Simulation summary

## FrGdCdSe3 (space group Cmcm, orthorhombic), 155Gd Mössbauer spectrum
r²SCAN+rVV10 results
isomer shift against a source in SmPd3 (Gd): 0.53 mm/s
quadrupole coupling (Gd): 3.15 mm/s
field gradient Vzz (Gd): 7.15 ×10²¹ V/m²
field gradient's asymmetry (Gd): 0.50

## GdVB4 (space group Pbam, orthorhombic), 155Gd Mössbauer spectrum
DFT-r2SCAN results
isomer shift against a source in SmPd3 (Gd): 0.47 mm/s
quadrupole coupling (Gd): -2.79 mm/s
field gradient Vzz (Gd): -6.35 ×10²¹ V/m²
field gradient's asymmetry (Gd): 0.93

## GdAtCl2 (space group C2/m, monoclinic), 155Gd Mössbauer spectrum
r²SCAN+rVV10 results
isomer shift against a source in SmPd3 (Gd): 0.52 mm/s
quadrupole coupling (Gd): -2.12 mm/s
field gradient Vzz (Gd): -4.81 ×10²¹ V/m²
field gradient's asymmetry (Gd): 0.04